DFT results

Formula, Space group, Case, experimental value, Theory, Result
tetragonal Mo₅Si₃, -, -, -, DFT-PBEsol, magnetic moment 0.00 μB/atom
orthorhombic F₃MoO, Cmcm, -, -, HSE06+D3, computed band gap 0.88 eV
orthorhombic AgBaLaSe₃, Cmcm, (130) slab, -, r2SCAN+rVV10, ionization potential 4.45 eV
Cu15Sn4, I-43d, -, -, DFT (r2SCAN), magnetic moment 0.00 μB/atom
polar orthorhombic O₂Zr, -, (111) slab, "O2Zr (monoclinic, P21/c): mean surface energy 1.9 J/m² (surface enthalpy, derived from calorimetric data)", DFT (r2SCAN), surface energy 1.35 J/m2
orthorhombic NiTh, Pnma, (101) slab, -, DFT (r2SCAN), adsorption energy of whole NH3 in r2SCAN -0.85 eV
monoclinic S₂Si, P2₁/c, -, "S2Si (Ibam): cohesive energy 4.21 eV per atom (heats of formation); S2Si (orthorhombic, Ibam): density 2.02 g/cm³", r2SCAN+rVV10, density 2.09 g/cm³; energy above competing phases -457 meV/atom; cohesive energy 4.41 eV/atom
YFe2GaC, Cmcm, -, -, DFT (r2SCAN), volume 14.3 Å³/atom